DFT (PBE) run on AlSb (F-43m) finished: ΔHf = -0.20 eV atom⁻¹; vs measured: formation enthalpy -12.44 kcal/mol (sphalerite, 298 K, extrapolated from 800 K with constant ΔCp, solid-electrolyte emf)
DFT (r2SCAN) run on tetragonal B2NP (#115) finished: ΔHf = -0.36 eV atom⁻¹
DFT (PBE) run on InAl2P2As (I-4m2) finished: ΔHf = -0.45 eV atom⁻¹
DFT (PBEsol) run on rhombohedral LiInSe2 (lithium selenoindate) (#166) finished: ΔHf = -0.81 eV atom⁻¹
TPSS run on NbFeSb (F-43m) finished: ΔHf = -0.32 eV atom⁻¹
PET-OMAD-S (machine-learned potential) run on trigonal InBSbP (#156) finished: ΔHf = -0.02 eV atom⁻¹
DFT (LDA) run on tetragonal Zr2TaC3 (#139) finished: ΔHf = -0.89 eV atom⁻¹
DFT (PBEsol) run on rhombohedral HfMoWC2 (#160) finished: ΔHf = -0.24 eV atom⁻¹
DFT (PBEsol) run on cubic Rb4ClF3 (#221) finished: ΔHf = -2.41 eV atom⁻¹
DFT (PBEsol) run on tetragonal Na2HgS2 (#139) finished: ΔHf = -0.75 eV atom⁻¹
revPBE run on Nb3Ir (Pm-3n) finished: ΔHf = -0.43 eV atom⁻¹
DFT (PBEsol) run on trigonal Pd2AuCuSn (#156) finished: ΔHf = -0.13 eV atom⁻¹